{"formula": "C28H16Cu2F8N2O10", "sg": "P-1", "xc": "r2SCAN+rVV10", "bulk over shear modulus": 2.45, "longitudinal sound speed [km/s]": 4.17, "transverse sound speed [km/s]": 2.14, "mean sound speed [km/s]": 2.40, "Debye temperature [K]": 333, "minimum lattice thermal conductivity [W/(m K)]": 1.0}
{"formula": "Rb2PaI4Br2", "sg": "C2/m", "xc": "r2SCAN+rVV10", "volume [Å³/atom]": 41.8}
{"formula": "Na5H29I2O24", "sg": "P-1", "xc": "r2SCAN+rVV10", "elastic constant (C45) [GPa]": 1.2, "elastic constant (C46) [GPa]": -1.8, "elastic constant (C56) [GPa]": -1.1}
{"formula": "LaNiP", "sg": "P-6m2", "xc": "r2SCAN meta-GGA", "nearest neighbours (Ni–P) [Å]": 2.32, "nearest neighbours (La–Ni) [Å]": 3.10}
{"formula": "CsGaAl2I8", "sg": "R-3", "xc": "r2SCAN+rVV10", "electrons per atom (filled shells, Cs 5p)": 6.0, "band centre from the valence band top (filled shells, Cs 5p) [eV]": -7.75, "electrons per atom (filled shells, Ga 4s)": 2.0, "band centre from the valence band top (filled shells, Ga 4s) [eV]": -3.19, "electrons per atom (filled shells, Ga 4p)": 1.1, "electrons per atom (filled shells, Al 3p)": 1.8}
{"formula": "Fr2OsBr6", "sg": "Fm-3m", "xc": "r2SCAN+rVV10", "volume [Å³/atom]": 34.2}
{"formula": "RbMgTiBr6", "sg": "C2/c", "xc": "r2SCAN+U+rVV10", "electron effective mass [m_e]": 12.00}
{"formula": "SrCa2ZnF8", "sg": "P2/m", "xc": "HSE06 hybrid DFT", "computed least direct gap [eV]": 7.86, "computed band gap with spin-orbit coupling [eV]": 7.75}
{"formula": "Rh2Ir9Pt", "sg": "P4/mmm", "xc": "r2SCAN meta-GGA", "field gradient Vzz (Rh) [×10²¹ V/m²]": -0.31, "field gradient's asymmetry (Rh)": 0.00}
{"formula": "Y2PtZn", "sg": "P21/m", "xc": "r2SCAN meta-GGA", "volume [Å³/atom]": 22.6}
{"formula": "TlMnSnBr6", "sg": "P312", "xc": "r2SCAN+U+rVV10", "energy above hull [meV/atom]": 85, "density [g/cm³]": 4.72, "formation energy with spin-orbit coupling [eV/atom]": -0.898}
{"formula": "CrTe5", "sg": "P2/m", "xc": "r2SCAN+rVV10", "mean Bader basin volume (Cr) [Å³]": 12.5, "mean Bader basin volume (Te) [Å³]": 32.5}
{"formula": "NbZnAl2", "sg": "I-4m2", "xc": "r2SCAN meta-GGA", "mean Bader basin volume (Nb) [Å³]": 19.4, "mean Bader basin volume (Zn) [Å³]": 17.0, "mean Bader basin volume (Al) [Å³]": 13.0}
{"formula": "Nb5S8", "sg": "P312", "xc": "r2SCAN+rVV10", "mean Bader basin volume (Nb) [Å³]": 13.3, "mean Bader basin volume (S) [Å³]": 21.8}
{"formula": "LaAgCdF6", "sg": "P42nm", "xc": "r2SCAN meta-GGA", "formation energy [eV/atom]": -2.96}
{"formula": "LiBiMnF6", "sg": "P-31c", "xc": "r2SCAN+U shifted to the HSE06 gap", "refractive index at long wavelengths": 1.63, "electronic permittivity": 2.65, "refractive index at 589 nm": 1.65, "birefringence at long wavelengths": 0.007, "birefringence at 589 nm": 0.008, "Abbe number": 39}